Formula; Space group; System; Method; Remark; Result
bond cleavage in Mo(NH3)F6* yielding Mo(NH3)F5* and F* on the Mo/N-terminated (001) facet of β-phase Mo2N; -; -; rev-vdW-DF2; this method puts whole depositions too far uphill; energy of reaction with all species adsorbed separately -0.83 eV
an intermediate of the gas-phase ligand exchange WOF4 + BH3 → WH(O)F3 + BH2F; -; singlet, with both the old and the new bonds; ωB97X-D3(BJ) (ωB97X-V for some structures); -; ΔS(298 K, 1 bar) relative to separated reactants -142.1 J/(mol K)
Rh; Fm-3m; randomly placed P atoms on Rh sites, 5.8 per 100 lattice sites, atoms at rest, averaged over directions; r2SCAN + Kubo-Greenwood on PBEsol geometries; not checked against measurements; "residual resistivity ρ_0 24.4 μΩ·cm; ρ_res/c (c = defect concentration) 4.2 μΩ cm per % of sites"
amorphous InGaZnO4 cooled from the melt at 270 K/ps; -; "10 O atoms (those within 4 Å of the defect) at an O vacancy (charge +2; the missing O was bonded to 1 In, 1 Ga and 1 Zn; nearest metals In at 1.9 Å, Zn at 2.0 Å, Ga at 2.5 Å, Ga at 3.1 Å and Ga at 3.3 Å)"; r2SCAN meta-GGA; "not checked against measurements; a learned potential made the glass; without the cell's charged background, about 0.2 eV higher per unit of positive charge"; site-averaged initial-state O 1s CLBE shift relative to the same sites without the defect 0.18 eV
Cp/HfN(100) (Hf/N-terminated); -; A = 1.03 nm²; optB88-vdW//rev-vdW-DF2; "not checked against measurements; the program warned about an electronic state"; "mean reaction energy per adsorbate for forming the adlayer from CH4(g) and H2(g), at 2.9 nm⁻² 4.10 eV; mean reaction energy per adsorbate for forming the adlayer from CH4(g) and H2(g), at 3.9 nm⁻² 4.26 eV"
Mn(CO)5I(cr); -; molecular crystal, space group Cmcm, 2 formula units per primitive cell; rev-vdW-DF2; "this method missed its lab check on differences between like compounds; this functional's sublimation energies depend on the pseudopotentials"; "static sublimation energy without vibrational contributions 71.7 kJ mol⁻¹; ΔH_subl at T = 298 K 66.9 kJ mol⁻¹; energy required to separate the crystal into isolated molecules frozen at their crystal geometry 72.9 kJ mol⁻¹; ΔE_intra (crystal conformation → relaxed gas-phase conformation) -1.2 kJ mol⁻¹"
monoclinic hafnium oxide; P21/c; hydrogen at an interstitial site next to silicon incorporated on the hafnium sublattice, q = +1, point group C1; HSE06 at r2SCAN's lattice; -; "H–O bond length at the defect 0.982 Å; H···O distance from the defect H atom to the nearest acceptor it points toward 1.732 Å; mean separation of the defect's silicon atom from 3 neighbouring oxygen atoms 1.635 Å"
Sc,F-codoped monoclinic ZrO2 (P21/c) with Sc on 6.25% of cation sites and F on 3.12% of anion sites; -; σ = 0, single SQS configuration, Zr30Sc2O62F2; HSE06 on r2SCAN+rVV10 geometries; not checked against measurements; total energy difference with respect to the polar Pca2_1 polymorph -61.7 meV per formula unit